First-principles data

## Mg4(CN2)N2 (space group Pnma)
DFT-HSE06 results
calculated minimum direct band gap: 3.23 eV
calculated electronic band gap E_g with SOC included: 3.23 eV

## Gd₆NpO₁₂ (space group R3̄, rhombohedral)
DFT-HSE06 results
calculated minimum direct band gap: 3.73 eV

## Tl₃Dy₂ErTe₆ (space group C2/m, monoclinic)
DFT-HSE06 results
remark: 4f levels left out
calculated minimum direct band gap: 1.57 eV
calculated electronic band gap E_g with SOC included: 0.82 eV
calculated spin-orbit-corrected direct band-gap energy: 1.32 eV

## RbGdCdTe3 (space group Cmcm)
DFT-HSE06 results
calculated minimum direct band gap: 2.27 eV
calculated electronic band gap E_g with SOC included: 1.86 eV

## EuMnOS (space group P6₃mc, hexagonal)
DFT-r2SCAN results
calculated minimum direct band gap: 0.39 eV

## LaPaSi₂O₈ (space group I4̄m2, tetragonal)
DFT-HSE06 results
calculated minimum direct band gap: 4.57 eV
calculated electronic band gap E_g with SOC included: 4.35 eV
calculated spin-orbit-corrected direct band-gap energy: 4.36 eV

## Na₂InPuF₈ (space group Pmmm, orthorhombic)
DFT-HSE06 results
calculated minimum direct band gap: 2.68 eV

## Cs3KTl2Br6 (space group C2/m)
r2SCAN+rVV10 results
calculated minimum direct band gap: 3.88 eV
calculated electronic band gap E_g with SOC included: 3.63 eV

## TlYV₂O₈ (space group I4̄m2, tetragonal)
DFT-HSE06 results
calculated minimum direct band gap: 3.13 eV
calculated electronic band gap E_g with SOC included: 3.14 eV
calculated spin-orbit-corrected direct band-gap energy: 3.14 eV

## La₁₁Mn₃C₁₈ (space group R3̄, rhombohedral)
DFT-HSE06 results
calculated minimum direct band gap: 0.88 eV
calculated electronic band gap E_g with SOC included: 0.77 eV

## RbMn(CN)₃ (space group P2₁/c, monoclinic)
DFT-HSE06 results
calculated minimum direct band gap: 2.24 eV

## RbGdZnTe₃ (space group Cmcm, orthorhombic)
DFT-HSE06 results
calculated minimum direct band gap: 2.14 eV
calculated electronic band gap E_g with SOC included: 1.86 eV

## AlPS₄ (space group C2/m, monoclinic)
DFT-HSE06 results
calculated minimum direct band gap: 3.18 eV
calculated electronic band gap E_g with SOC included: 2.99 eV

## BaTbMn₂O₅ (space group P4/nmm, tetragonal)
DFT-HSE06 results
remark: 4f levels left out
calculated minimum direct band gap: 1.94 eV

## KNpN2 (space group C2/m)
DFT-r2SCAN results
calculated minimum direct band gap: 1.39 eV
calculated electronic band gap E_g with SOC included: 1.18 eV

## AgZnGaTe₃ (space group Cm, monoclinic)
DFT-HSE06 results
calculated minimum direct band gap: 0.98 eV
calculated electronic band gap E_g with SOC included: 0.83 eV
calculated spin-orbit-corrected direct band-gap energy: 0.83 eV